Simulation summary

compound, case, theory, remark, atoms-in-molecules (AIM) charge on Hf in the ground state [e], "Q_Bader of Hf (final state, incl. core-hole charge) [e]"
hydroxylated m-HfO₂(-111) with terminal and bridging OH coverages of 2.3 and 2.3 nm⁻², "surface Hf atom (bonded to 6 O, and to Br of the adsorbate; 1.5 Å below the adsorbate-free surface's top heavy atom; one of 2 alike) beside intact adsorbed SiBr4, θ = 0.76 nm⁻²", r²SCAN on r²SCAN+rVV10 geometries, "partly dissociated, with a bond stretched by over 18%; at best metastable, as a reacted form is lower", 2.65, 2.76